Computed values

| Compound | Space group | Case | Method | Remark | Result |
|---|---|---|---|---|---|
| single ruthenium atom on the (100) face of molybdenum | - | - | transition-state theory on r²SCAN+rVV10 with PBEsol's prefactor | this method missed its lab check on barriers; the program warned about an electronic state; the slab's magnetism may be an artefact | rate constant k_hop(25 °C) per path, easiest direction 6.6e-08 s⁻¹; rate constant k_hop(100 °C) per path, easiest direction 0.00054 s⁻¹; rate constant k_hop(250 °C) per path, easiest direction 16 s⁻¹; rate constant k_hop(400 °C) per path, easiest direction 4600 s⁻¹ |
| the aqueous conversion of [CrO2Cl2(H2O)2] (distorted octahedral, singlet) to [CrO2Cl2] (tetrahedral, singlet) | - | balanced by liquid water | ωB97M-V/SMD//B3LYP-D4 with no outer waters | not checked against measurements | change in standard Gibbs free energy at 25 °C -17.6 kJ mol⁻¹ |
| SiH2(SiH3)-Cl + H2O (aqueous Si-Cl cleavage assisted by HF, cluster model of halogen-etched Si) | - | associative pathway, 3 additional explicit waters, etchant concentration 1 mol/L | ωB97M-V/SMD//B3LYP-D4 | this method missed its lab check; rough, as its top isn't a saddle | gas-phase ΔE_el part of the activation Gibbs energy at 25 °C 19.1 kJ mol⁻¹; solvation contribution to the Gibbs free energy of activation (implicit solvent, 25 °C) -34.4 kJ mol⁻¹; zero-point vibrational energy (ZPVE) contribution to the Gibbs energy of activation at 25 °C 3.3 kJ mol⁻¹; thermal enthalpy correction to ΔG‡ (excluding ZPE) at 25 °C 3.9 kJ mol⁻¹; -TΔS term in the Gibbs free energy barrier at 25 °C 41.6 kJ mol⁻¹ |
| exit-channel complex of the gas-phase Zn(CH3)2 + AlCl3 → Zn(CH3)Cl + Al(CH3)Cl2 ligand exchange | - | spin-zero state | r²SCAN-D4//ωB97X-D3(BJ) | not checked against measurements | enthalpy at 298 K with respect to the infinitely separated reactants -127.6 kJ mol⁻¹ |
| diamond-cubic Ge | Fd-3m | O on Ge's site, charge -2, O relaxed off the site, like an interstitial beside a vacancy, no free-carrier scattering | r²SCAN + T-matrix and Boltzmann transport | this method missed its lab check on dopants that give free carriers; rough, as its electronic state depends on the k-points; rough, as an atom is too loosely held to be harmonic; sensitive to a small gap between the defect's levels | lattice contribution to the thermal conductivity at 300 K with 1 × 10¹⁷ defects per cm³ 60.1 W/mK; phonon heat conductivity for 1 × 10¹⁸ defects per cubic centimetre at 300 K 57.8 W/mK; lattice thermal conductivity (LTC) with 1 × 10^19 defects/cm^3 at T = 300 K 46.5 W/mK; κ_latt(300 K) at a defect concentration of 1×10²⁰ cm⁻³ 23.0 W/mK |
| atomic F adsorbed on fluorinated wurtzite ZnO(0001), with 5.6 bridging F per nm² | - | surface concentration 0.92E14 cm-2 | r²SCAN+rVV10 | the program warned about an electronic state; a self-trapped state could be lower; the gap nearly closes, so it's sensitive to the cell and method; the slab has an unscreened polarization field | nonlocal dispersion contribution to the adsorption energy -0.08 eV; zero-point vibrational energy difference upon adsorption 0.05 eV; ω_max of the adsorbate (harmonic) 335 cm⁻¹ |
| amorphous SiO2 film surface with an areal OH density of 4.1/nm² | - | reaction O-H* + Ru(C6H6)(chd) → O-Ru(C6H6)(chd·H)* (Ru(C6H6)(chd) = (benzene)(1,3-cyclohexadiene)ruthenium) at a full inhibitor layer of (dimethylamino)trimethylsilane (bound by SiMe3(NMe2) + H* → SiC3H9* + C2H7N; 2.8 per nm²), less one molecule per cell,, 1.45 nm² periodic slab, gas held at 10 Pa | transition-state theory on rev-vdW-DF2//r²SCAN+rVV10 | not checked against measurements; an unconfirmed saddle; one patch of a glass that a learned potential made; the slab has a lower form; with estimated vibrations | activation energy of the reaction from the adsorbed state, from the local Arrhenius slope at 250 °C 1.37 eV; log k (base 10, k in s⁻¹) for the surface reaction from the adsorbed state at 250 °C -0.7; log10 of the back-reaction rate constant in s⁻¹ at 250 °C 8.0; log10 of the forward rate per site in s⁻¹ at 250 °C, ignoring the reverse reaction -9.9 |
| T-phase (P42/nmc) HfO2 (101) film with 6 layers of metal ions and vacuum on both sides | - | indexed to lattice parameters 3.6, 3.6 and 5.2 Å, clean slab, each 45 Å² surface cell containing 1 O vacancy and 1 Be on second-cation-layer Hf sites | r²SCAN+rVV10 | not checked against measurements; the doped film is only metastable | solution energy (taking up wurtzite BeO and giving off monoclinic HfO2) 1.589 eV per Be; doping-induced change in the vacuum level difference (dopant-side surface minus opposite surface) -0.85 eV |
| InAs (F-43m) with Sn on 3.7% of the In sites (6.6×10²⁰ cm⁻³) | - | periodic array of neutral dopants, at the undoped r2SCAN+rVV10 lattice, no spin-orbit coupling | HSE06 on r²SCAN geometries | this method missed its lab check; the sampled k-points may miss some valleys | optical band gap widening (undoped host, same electron concentration, jellium background) 1.487 eV; electron optical effective mass (undoped host, same electron concentration, jellium background) 0.231 m0; unscreened Drude plasma energy with the dopants replaced by jellium at the same free-electron density 1.98 eV |
| m-Hf0.5Zr0.5O2 (space group P21/c) with uncompensated oxygen vacancies at 3.12% of oxygen sites | - | 0% biaxial strain relative to the polar phase's (001) plane, lowest-energy orientation for this phase, one Hf16Zr16O62 SQS cell | r²SCAN+rVV10 | - | V/N_cation 34.27 Å3; average biaxial film stress σ_f (compressive negative) -0.6 GPa |
| amorphous InGaZnO4 quenched at 270 K/ps | - | Zn atom (bonded to 4 O; 3.81 Å from the defect) at an O vacancy (charge +2; the missing O was bonded to 2 In and 1 Zn; nearest metals Zn at 2.0 Å, In at 2.5 Å, In at 2.6 Å, Zn at 2.8 Å and Zn at 3.0 Å) | HSE06 on r²SCAN geometries | such values missed their lab check; a learned potential made the glass; includes a lasting rearrangement of the glass | ⁶⁷Zn quadrupolar coupling constant C_Q 30.1 MHz |
| a vacancy of Se beside a vacancy of Se in the same plane in free-standing monolayer 1T-HfSe2 | - | - | dielectric-dependent range-separated hybrid r²SCAN | a shallow level, mostly set by the cell's size; depends on the cell's size; such values missed their lab check | (+1/0) donor level above the valence band 1.50 eV; (+1/0) donor level below the conduction band 0.56 eV; CTL (+1/0) w.r.t. vacuum -5.00 eV |
| CH3C(CH)CH on the (110) surface of tungsten | - | - | r²SCAN+rVV10//rev-vdW-DF2 | the same calculation in rev-vdW-DF2 missed its lab check | formation energy relative to CH4(g) and H2(g) 2.03 eV |
| Si0.5Ge0.5(100), with OH on each dimer's Si and H on its Ge, on alternate sides of the row, after replacing 3.3 OH per nm² by F | - | 1.23 nm² surface cell | HSE06//r²SCAN+rVV10 | one random arrangement of the alloy; r2SCAN+rVV10 missed its lab check on level shifts | valence band maximum of the slab's upper half relative to vacuum -5.97 eV; lowest unoccupied eigenvalue of the upper half of the slab, aligned to the vacuum level -4.25 eV |
| amorphous oxide with a metal composition of In:Ga:Zn = 1:4:1 | - | Ga atom (neighbours O at 1.78, 1.82 and 1.83 Å; nearest metal Ga at 3.18 Å; 2.06 Å from the defect) at an O vacancy (charge +1; the missing O was bonded to 3 Ga; nearest metals Ga at 1.7 Å, Ga at 2.1 Å, Ga at 2.4 Å, Ga at 3.4 Å and In at 3.6 Å) | LAK on r²SCAN geometries | not checked against measurements; a learned potential made the glass; the isotropic part lacks core polarization; this form is never the stable one in HSE06 | ⁶⁹Ga isotropic hyperfine coupling constant 834 MHz; principal value of A(⁶⁹Ga) with the smallest magnitude 791 MHz; principal ⁶⁹Ga hyperfine coupling constant of intermediate magnitude 792 MHz; largest-magnitude principal component of the gallium-69 hyperfine interaction 919 MHz |
| amorphous MoO3 with an OH density of 4.1 nm⁻², as a model of native Mo oxide | - | reaction O-H* + MoCl5 → O-MoCl4* + HCl at a full inhibitor layer of 3-hexyne (bound by hexyne + H* → C6H11*; 2.7 per nm²), 1.46 nm² periodic slab, gas held at 10 Pa | transition-state theory on rev-vdW-DF2//r²SCAN+rVV10 | not checked against measurements; a higher saddle may lie on the way; from a constrained structure, not a true saddle; one patch of a glass that a learned potential made; the products lie above the transition state; the separated products may be too high; with estimated vibrations | log10 of net reaction events per site per second at 250 °C, disregarding competing reactions -2.0; log10 of net reaction events per site per second at 400 °C, disregarding competing reactions -1.6; log10 of net reaction events per site per second at 550 °C, disregarding competing reactions -1.4 |
| migration of the H atom deeper into CoSi2 at its Si-terminated (111) surface | - | initial state: most stable subsurface site down to 2.58 Å, final state: most stable site 2.58–5.16 Å deep, moving atom: the most weakly adsorbed of 5 H per cell (10.1 nm⁻²), others remain adsorbed | rev-vdW-DF2 | not checked against measurements; the thin clean slab is slightly more stable with its upper planes slid | overall electronic energy barrier (w/o ZPVE) 0.23 eV; ZPE correction to E_a -0.02 eV; pre-exp. factor (300 °C) 7.7e+12 s⁻¹ |
| Al-for-Si substitution in the Ru(0001)/a-SiO2/Ru(0001) stack (excess O: 1.1 nm⁻²) | - | 4-fold O-coordinated site in a-SiO2, 5.0 Å from the electrode's outermost plane at interface 1, 10.5×10¹³ cm⁻² | hybrid DFT (HSE06) | one site in one model; includes another atom's leaving its site; includes a wider rearrangement of the stack; run without spin; a hybrid's energy for a metal is a doubtful reference; not checked against measurements | formation energy at the electrode's Fermi level (against fcc Al and Si) -0.26 eV |
| gaseous WFCl4⁻ | - | triplet, anion of: tetrachlorofluorotungsten | ωB97X-D3(BJ) | - | zero-point energy E_ZP 0.186 eV; min. harmonic vib. freq. 81 cm⁻¹; highest harmonic frequency ω_max 657 cm⁻¹ |
| the reaction CHCHO* → HCO* + CH* on Pt(111) | - | - | optB88-vdW//rev-vdW-DF2 | the same calculation in rev-vdW-DF2 missed its lab check | barrier height from the adsorbed reactant to the transition state 0.93 eV |
| monoclinic HfO2 | #14 | F_O–H_i, charge +1, spin 1/2, on the O site with 3 Hf at a mean 2.08 Å, about C1 symmetry, nucleus: Hf with 7 O at 2.10 to 2.23 Å and 1 H at 2.34 Å, with the most spin | r²SCAN on HSE06 geometries | this charge is never the stable one | net unpaired spin inside the atomic Voronoi polyhedron 0.278 electrons |
| vacant O site near the boundary between non-crystalline HfO2 and non-crystalline InGaZnO4 | - | 1.5 Å into the amorphous HfO2 from interface 2, total charge 0, reaction: the O vacancy + H2 → 2 H on its cations | r²SCAN+rVV10 | one path at one site in one model; the reactants have a lower arrangement; not checked against measurements | initial-state energy on the reaction path, measured from the bare neutral site and isolated H2 0.58 eV |
| β-Si3N4 | #176 | Sn_Si center, charge-neutral | hybrid DFT (HSE06) | its small supercell probably lowers the symmetry | tin–nitrogen distance for the 3 closest nitrogen neighbors 1.96 Å; longitudinal force constant Φ_L(Sn–N) for the 3 N atoms nearest to Sn 18.4 eV/Å²; 4th shortest Sn–N interatomic distance 1.98 Å; bond-stretching force constant k between Sn and its 4th closest N atom 17.0 eV/Å² |
| fifth intermediate in the aqueous cleavage of the Si-N bond of Si(NH2)2(OH)-NHSiH3 (a cluster model of silicon nitride) by water (helped by acetic acid) | - | 3 further explicit waters, etchant at 1 mol/L, associative path; at this point: adduct | B3LYP-D4/C-PCM | - | Si–N(leaving group) distance 1.794 Å |
| cyclo[CH(SiH3)CHCHCHCH] adsorbed on Si-terminated C54-TiSi2(111) | - | - | optB88-vdW//rev-vdW-DF2 | the same calculation in rev-vdW-DF2 missed its lab check; some starts fell apart, so it may be short-lived | E_ads (negative if bound) -0.65 eV; E_form (ref. SiH4(g), CH4(g), H2(g)) 5.31 eV |
| ZrO2:(La,Ta) in the polar Pca2₁ phase, on 6.25% and 6.25% of cation sites respectively | - | zero external stress, single Zr28La2Ta2O64 SQS cell, concerted ferroelectric switching by O migration across the cation layers via Pbcm | HSE06 on r²SCAN+rVV10 geometries | - | theoretical E_g (at the transition state) 5.14 eV |
| amorphous In2O3 | - | O atom (bonded to 4 In at 2.07 to 2.28 Å), defect-free, quenched sample 4 | r²SCAN with semicore states | such values missed their lab check; a learned potential made the glass | C_Q (e²qQ/h) of ¹⁷O 3.40 MHz |
| Ru(0001), with a quarter layer of O in hcp hollows (2×2) | - | Ru atom (bonded to 10 C) of intact adsorbed (2,4-dimethylpentadienyl)(ethylcyclopentadienyl)ruthenium, coverage 0.99 per nm² | r²SCAN+rVV10 | - | minimum Ru–C bond length 2.14 Å; longest Ru–C bond length 2.32 Å; perpendicular height above the outermost heavy atom of the adsorbate-free substrate 3.2 Å |
| amorphous SiOₓ with x = 1.5 (modelled as Si44O66) | - | reaction Si-O + HF → Si-F + H-O of one molecule with one Si-O bond, at one 1.65 Å bond picked for a low transition state, with the attacked Si bonded to 3 O and 1 Si, and the leaving O to 2 Si at an angle of 136° to the bond | r²SCAN+rVV10 | the glass is a bond-switching model; the highest of 2 saddles | zero-point correction to E_TS, with the free gas and the empty glass as reference 0.04 eV |
| gaseous GeF(OH) | - | name: fluoro(hydroxo)germanium | ωB97M-V//ωB97X-D3(BJ) | not checked against measurements | ionisation energy (vertical) 11.15 eV; adiabatic ionization energy 10.59 eV; vertical EA 0.12 eV; adiabatic electron affinity 0.35 eV; vertical detachment energy of the anion 0.51 eV |
| isolated neutral K–Ti atom pair | - | lowest electronic state found, relative to the separated-atom limit | scalar-relativistic LDA | not checked against measurements | interaction energy at a separation of 0.2 Å 8059.6 eV; interaction energy at a separation of 0.25 Å 5139.3 eV; interaction energy at a separation of 0.3 Å 3378.7 eV; interaction energy at a separation of 0.35 Å 2311.5 eV; interaction energy at a separation of 0.4 Å 1629.8 eV; interaction energy at a separation of 0.45 Å 1179.2 eV |
| Ge substitutional at the Mo site of freestanding single-layer 2H-MoS2 | - | - | r²SCAN+rVV10 with spin–orbit coupling | such values missed their lab check | (−1/−2) double acceptor level above the valence band 1.79 eV; (−1/−2) double acceptor level below the conduction band -0.06 eV; CTL (-1/-2) w.r.t. vacuum -4.34 eV |